Calculated properties

According to r2SCAN+rVV10//rev-vdW-DF2, CH3NH2* → CH3NH* + H* on Si-terminated TiSi(210) (b < c < a) (remark: the same calculation in rev-vdW-DF2 missed its lab check) has a forward barrier Ea,fwd, referenced to the adsorbed reactant of 1.28 eV and a transition-state energy relative to the gas-phase reactant of -0.19 eV.
According to rev-vdW-DF2, the reaction CH3NCH* → CH3N* + CH* on Mo(110) (remark: this method missed its lab check) has a forward barrier Ea,fwd, referenced to the adsorbed reactant of 0.79 eV.